Q: What does DFT (r2SCAN) give for Re at the Cu(111)/TaN(0001) coincidence interface with N-terminated WC-type TaN (Cu replaced by a solute atom 2.9 Å from the interface, coverage one solute per 0.66 nm², 4 and 3 surface cells matched, relative rotation 30°, TaN strained -0.6% and -0.6%) (remark: not checked against measurements; an idealized interface, with no sites tried inside the TaN)?
A: The segregation energy from a substitutional site in bulk Cu (negative if bound) is 0.08 eV.

Q: What does LAK on r2SCAN geometries give for an O atom (bonded to 3 Ga; to 4 Ga without the defect; 3.81 Å from the defect) at an O vacancy holding two H (charge 0; as two H on metals; the missing O was bonded to 2 Ga and 1 Zn; nearest metals Ga at 1.8 Å, Ga at 2.4 Å, Zn at 2.6 Å, Ga at 3.0 Å and Ga at 3.6 Å) in non-crystalline In–Ga–Zn oxide with [In]:[Ga]:[Zn] = 1:4:1 (remark: such values missed their lab check; a learned potential made the glass; includes a lasting rearrangement of the glass)?
A: The quadrupole coupling C_Q of ¹⁷O is 4.93 MHz.

Q: What does DFT (PBEsol) give for the band of the bend of OH bonded to two Hf (the higher in wavenumber of 2 such; one mode per cell) at the reacting site before the step O-H* + AlEt3 → O-AlEt2* + C2H6 on hydroxylated (1̄11) surface of monoclinic HfO₂ with 2.3 terminal OH/nm² and 2.3 bridging OH/nm² (lateral cell size 1.3 nm²) (remark: not checked against measurements; rough, from few k-points)?
A: The infrared intensity (per cell, summed over both in-plane directions) is 120 km/mol.

Task: estimate the LC-ωPBE-D3(BJ)/SMD//B3LYP-D4 result for the aqueous cleavage of the B-F bond of [BF3-F]⁻ by water (helped by HF) (3 further explicit waters, etchant at 1 mol/L, direct path with no adduct) (remark: this method missed its lab check).
Answer: Gibbs energy barrier at 25 °C (largest rise from the reactants or any minimum reached first) 151.9 kJ/mol and log10 of the Eyring rate per bond in s⁻¹ (25 °C, 1 mol/L of etchant) -13.8

Q: What does ωB97M-V//r2SCAN+rVV10 give for the ligand transfer F* + Al(C2H5)3 → C2H5* + AlF(C2H5)2, which hands C2H5 to a top Si atom (originally bonded to 3 O and 1 F) on amorphous SiO2 with 4.1 F per nm² (1.45 nm² cell) (remark: r2SCAN+rVV10 missed its lab check on barriers; a higher saddle may lie on the way; one patch of a glass that a learned potential made; the surface is metastable, as it has a lower form)?
A: The activation barrier (from the adsorbed state) is 0.95 eV, the transition-state energy (relative to the separated reactants) is 0.18 eV and the reverse barrier (from the adsorbed products) is 1.42 eV.

Q: What does one-shot HSE06 on r2SCAN+rVV10 orbitals and geometries give for an unsupported (100) nanosheet of 8 cation layers taken from cubic rock-salt GaN (Fm-3m) (2×2 supercell, 3 H₂O adsorbed on each surface per 36 Å² cell) (remark: this method missed its lab check; it may have no barrier to the lower form; sensitive to the arrangement of H; only metastable; the k-mesh can miss a band edge)?
A: The ionisation energy (from the bulk band edge, mean of both faces) is 5.28 eV.

Task: estimate the DFT (PBEsol) result for Ta-site V impurity at the mixed dislocation (b = 1/2⟨111⟩, character angle 71°) in Ta (tantalum) in #229 (Burgers vector b = 1/2⟨111⟩, ξ = ⟨111⟩, glide on (110), linear defect density of 1 per 8.5 Å).
Answer: distance from V to its nearest atom (in the bulk) 2.79 Å and Löwdin charge of V (in the bulk) 0.37 e

Task: estimate the r2SCAN+rVV10 result for the etch step (*N)3SiF + Cl(g) → (*N)2SiClF + *N• (Cl• breaking the Si-N back bond, from the Si side) on amorphous Si₃N₄ terminated with 4.3 F atoms and 4.3 NH groups per nm² (initial Si coordination: F at 1.58, N at 1.73, N at 1.77, N at 1.80 Å, bond broken: 1.80 Å, lateral cell area 1.16 nm²) (remark: not checked against measurements; its edge-sharing tetrahedra may be unusually reactive; one patch of a glass that a learned potential made; one site of one small amorphous model; the surface is metastable, as it has a lower form; without the halogen atom's spin-orbit coupling).
Answer: reaction energy (from the separated reactants to the product) -1.41 eV

Q: What does PBEsol on HSE06 geometries give for Co on Hf's site in HfSiO4 in I41/amd (charge -2, spin 3/2, about Cs symmetry, nucleus: O with 1 Si at 1.60 Å and 1 Hf at 2.04 Å, 2.39 Å from the atom with the most spin)?
A: The isotropic ¹⁷O hyperfine coupling a is -7.97 MHz, the axial ¹⁷O hyperfine coupling b (A∥ = a + 2b) is -2.62 MHz, the quadrupole coupling eQVzz/h of ¹⁷O is -2.89 MHz and the net spin on the atom (in its Voronoi cell) is 0.040 electrons.

Task: estimate the LDA on r2SCAN+rVV10 geometries result for a t-Hf₀.₅Zr₀.₅O₂ (001) slab in vacuum (P42/nmc, 6 cation layers) (indices based on a 3.6 × 3.6 × 5.2 Å unit cell, layered Hf/Zr ordering, 4 adsorbed H₂O per face, 26 Å² surface cell) (remark: not checked against measurements; it may have no barrier to the lower form; some molecules are loosely bound and turn easily; sensitive to the arrangement of H; only metastable).
Answer: magnitude of the difference between its faces' vacuum levels 0.08 eV

Task: estimate the harmonic transition-state theory on RPBE//rev-vdW-DF2 result for the elementary step Al(CH₃)₂Cl* ⟶ Al(CH₃)Cl* + CH₃* on Al₃Ti(110) (Al termination) precovered with 3.6 CH₃CH(CH₃)O/nm² (simulation cell of 1.4 nm² in the surface plane) (remark: the layer rearranges into a higher form than its reference, and a lower one may exist; an adsorbed state may be short-lived; no saddle, and the path may rise further; may be too fast, as any rise to the separated fragments isn't counted; the reactant is unbound in this method, so this means little).
Answer: log10 of the forward rate constant in s⁻¹ (200 °C) 2.4, log10 of the forward rate constant in s⁻¹ (300 °C) 4.0 and log10 of the forward rate constant in s⁻¹ (400 °C) 5.1

Q: What does DFT (r2SCAN) give for an extra Co atom in amorphous SiO2 with one OH group to six Si (charge -1, Fermi level at mid-gap, mean over cells' lowest sites) (remark: not checked against measurements; the glass is a bond-switching model)?
A: The solution energy (against bulk Co) is 3.63 eV and the solution energy (against a free Co atom) is -1.00 eV.

Q: What does rev-vdW-DF2//r2SCAN+rVV10 give for the reaction Sn* + 4 F* + THF(g) → Sn vacancy + SnF4(THF)(g) at a top Sn atom (originally bonded to 5 O and 1 F) on surface-fluorinated rutile-type SnO₂(110) with an areal F density of 9.3 nm⁻² (lateral cell area of 1.29 nm²) (remark: not checked against measurements; sensitive to the slab's thickness)?
A: The overall reaction energy per atom removed is 3.71 eV.

Task: estimate the r2SCAN+rVV10 result for nonpolar layered hexagonal AlN in which the layers are held flat, magnesium substitutes for 6.25% of the cations and 2.08% of the nitrogen sites are left empty to compensate (stress-free, Al₄₅Mg₃N₄₇ SQS supercell, one configuration) (remark: not checked against measurements).
Answer: lattice constant a 3.316 Å and lattice constant c 4.132 Å

Q: What does CCSD(T)//ωB97X-D3(BJ) give for bond scission in a free Hf(GeH₃)Cl₃ molecule to form HfCl₃ and GeH₃ (remark: not checked against measurements)?
A: The bond dissociation energy at 0 K is 2.66 eV.

Q: What does optB88-vdW//rev-vdW-DF2 give for Ir(CH₂CHCH₂)₂(ads) → Ir(CH₂CHCH₂)(CH₂CHCH)(ads) + H(ads) on the Ir(100) surface (remark: the same calculation in rev-vdW-DF2 missed its lab check)?
A: The activation barrier from the adsorbed reactant is 0.45 eV.